Computed values

monoclinic B₆P₃AsSb₂ in Cm, neutral antisite P on the B sublattice (next to 4 P), 36 atoms per supercell
functional: r²SCAN
mean radial displacement of the defect's first coordination shell (positive outward): 0.246 Å
largest host-atom relaxation distance: 0.267 Å

trigonal Al₆IrSi₂ in P31m, Pt substitutional on Ir, substituted fraction x = 1/6
functional: HSE
remark: doubtful
electronic DOS in a window of about ±0.4 eV centered on the Fermi energy: 0.217 states/eV per atom

orthorhombic Co₃Si(110) slab in Cmcm, thickness t = 14.2 Å
functional: BLYP
electronic DOS in a window of about ±0.2 eV centered on the Fermi energy: 0.763 states/eV per atom
spin polarisation in the vicinity of the Fermi level: -32.29 %
largest on-site spin moment: 1.558 Bohr magnetons

SrAu2Sn2 in P4/nmm
functional: GGA-PBEsol
average volume per atom: 25 Å³ per atom

SrRh6As4 in P-6m2, Sn substituting for As (9-fold site), 1 in 12
functional: mBEEF
electronic DOS in a window of about ±0.4 eV centered on the Fermi energy: 0.466 states/eV per atom

tetragonal Ti₂Te(001) slab in I4/mmm, thickness t = 13.1 Å
functional: HSE
computed electronic band gap: 0.0 eV

orthorhombic MgBaSi(010) slab in Pnma, thickness t = 9.5 Å
functional: r²SCAN
computed electronic band gap: 0.5 eV

trigonal GaCaLiF₆(112̄0) slab in P312, thickness t = 7.6 Å
functional: HSE
conduction band minimum below the vacuum level: 2.5 eV

rhombohedral MnPbMg₂O₆ in R3
functional: PET-OMat-S+D3(BJ) (machine-learned potential)
average volume per atom: 11 Å³ per atom

monoclinic PbAg₂Br₄(110) slab in C2/m, thickness t = 12.7 Å
functional: HSE03
conduction band minimum below the vacuum level: 3.4 eV

zircon-type lutetium vanadate, Zn substitutional on vanadium, substituted fraction x = 1/6
functional: GGA-PBEsol
net spin magnetization integrated over the cell: 3 Bohr magnetons
largest on-site spin moment: 0.509 Bohr magnetons

rhombohedral SnAu₄Ca₃ in R3̄m, Pb substitutional on Sn, substituted fraction x = 1/4
functional: MS0
electronic DOS in a window of about ±0.4 eV centered on the Fermi energy: 0.379 states/eV per atom

trigonal Al₂GaBP₄(112̄0) slab in P3m1, thickness t = 7.4 Å
functional: r²SCAN
ionization energy: 5.6 eV

tetragonal ZnCo₃Sc₄ in P4/mmm, Al substitutional on Zn, substituted fraction x = 1/4
functional: GGA-PBEsol
remark: doubtful
energy of substitution: -0.1 eV

Ta2NbFe8Ga in P3m1
functional: r²SCAN
remark: doubtful
lattice parameter a: 4.740 Å
length of lattice vector c: 7.963 Å

monoclinic Al₂InNAs₂ in Cm
functional: MS-PBEl
remark: doubtful: it includes the strain energy of another functional's geometry
formation energy from the elements: -0.4 eV atom⁻¹

rhombohedral MoCo₂Si₃ in R3m
functional: r²SCAN
remark: doubtful: it includes the strain energy of another functional's geometry
formation energy from the elements: -0.4 eV atom⁻¹

GdP5 in P21/m, (001) surface, 10.4 Å film
functional: GGA-PBEsol
remark: doubtful: the cell's symmetry or starting geometry may have kept it from a lower structure
work function φ: 3.6 eV

LaCoGe3 in I4mm, (100) surface, 4.3 Å film
functional: GGA-PBEsol
work function φ: 4.2 eV

triclinic Ca₅H₅BrCl₉ in P1, middle pair
functional: HSE
remark: doubtful: it includes the strain energy of another functional's geometry
pair binding energy (negative = bound): -0.001 eV

Ir3CoSi2 in Pmc21
functional: GGA-PBEsol
polycrystalline P-wave velocity: 5.347 km s⁻¹
shear sound speed (polycrystalline): 2.708 km s⁻¹
Debye temperature from elastic constants: 387.5 K

η-Mn3N2 in I4/mmm, (110) surface, 5.9 Å film
functional: GGA-PBEsol
remark: not the ground state
work function φ: 4.0 eV

tetragonal PtLa₄ in I4/m, Zn substitutional on Pt, substituted fraction x = 1/5
functional: HSE03
electronic DOS in a window of about ±0.4 eV centered on the Fermi energy: 1.138 states/eV per atom

tetragonal AgAuMg₂ in P4/mmm, neutral Ag monovacancy, 32 atoms per supercell
functional: r2SCAN-L
electronic DOS in a window of about ±0.4 eV centered on the Fermi energy: 0.292 states/eV per atom